{"formula": "oxygen vacancy near the a-SiO2/a-InGaZnO4 interface (model 2)", "case": "1.3 Å into the amorphous InGaZnO4 from interface 2, total charge +1, reaction: H in the O vacancy → the vacancy + H on a nearby anion", "xc": "HSE06 + transition-state theory with a kT/h prefactor", "remark": "one path at one site in one model; the products have a lower arrangement; not checked against measurements", "log10 kr (s⁻¹, ZPE-corrected, T = 125 °C)": 7.0, "log10 kr (s⁻¹, ZPE-corrected, T = 400 °C)": 9.6}
{"formula": "O-vacancy defect near the interface of an amorphous Al2O3 film on amorphous InGaZn4O7", "case": "0.2 Å into the amorphous InGaZn4O7 from interface 2, total charge +1, reaction: H in the O vacancy → the vacancy + H on a nearby anion", "xc": "HSE06 + transition-state theory with a kT/h prefactor", "remark": "one path at one site in one model; may include a change elsewhere in the stack; the end differs between HSE06 and r2SCAN; not checked against measurements", "log10 kr (s⁻¹, ZPE-corrected, T = 125 °C)": -8.3, "log10 kr (s⁻¹, ZPE-corrected, T = 400 °C)": 0.6}
{"formula": "Si dangling bond (three Si back bonds) near the interface of HfO2/SiO2/Si(001)", "case": "0.6 Å into the Si from interface 4, the lower (001) face of Si against SiO2, total charge 0, reaction: Si-H → bare Si + H on a nearby anion", "xc": "r2SCAN + transition-state theory with a kT/h prefactor", "remark": "one path at one site in one model; the products have a lower arrangement; the same calculation in HSE06 missed its lab check", "log10 kr (s⁻¹, ZPE-corrected, T = 125 °C)": 10.6, "log10 kr (s⁻¹, ZPE-corrected, T = 400 °C)": 11.8}
{"formula": "O-vacancy defect near the interface of an amorphous Al2O3 film on amorphous InGa3Zn2O8", "case": "0.3 Å into the amorphous InGa3Zn2O8 from interface 1, total charge 0, reaction: the O vacancy + H2 → 2 H on its cations", "xc": "HISS + transition-state theory with a kT/h prefactor", "remark": "one path at one site in one model; the products have a lower arrangement; not checked against measurements", "log10 kr (s⁻¹, ZPE-corrected, T = 125 °C)": 2.0, "log10 kr (s⁻¹, ZPE-corrected, T = 400 °C)": 6.7}
{"formula": "intact Si–Si bond close to the Si4O5N2/Si(001) interface", "case": "0.1 Å into the amorphous Si4O5N2 from interface 2, total charge 0, reaction: Si-Si + HF → Si-F + H-Si", "xc": "r2SCAN + transition-state theory with a kT/h prefactor", "remark": "one path at one site in one model; not checked against measurements", "log10 kr (s⁻¹, ZPE-corrected, T = 125 °C)": 1.1, "log10 kr (s⁻¹, ZPE-corrected, T = 400 °C)": 6.1}
{"formula": "a regular Si-Si bond near the interface of SiO2 on Si0.75Ge0.25(001) strained to Si", "case": "1.6 Å into the Si0.75Ge0.25 from interface 1, total charge 0, reaction: Si-Si + NH3 → Si-NH2 + H-Si", "xc": "r2SCAN + transition-state theory with a kT/h prefactor", "remark": "one path at one site in one model; not checked against measurements", "log10 kr (s⁻¹, ZPE-corrected, T = 125 °C)": -8.0, "log10 kr (s⁻¹, ZPE-corrected, T = 400 °C)": 0.8}
{"formula": "N vacancy close to the Si3N4/GaN interface for the two polar orientations of GaN", "case": "1.4 Å into the GaN from interface 1, the Ga face, (0001), of GaN against Si3N4, total charge +1, reaction: the N vacancy + H2 → 2 H on its cations", "xc": "r2SCAN + transition-state theory with a kT/h prefactor", "remark": "one path at one site in one model; not checked against measurements", "log10 kr (s⁻¹, ZPE-corrected, T = 125 °C)": -12.5, "log10 kr (s⁻¹, ZPE-corrected, T = 400 °C)": -1.9}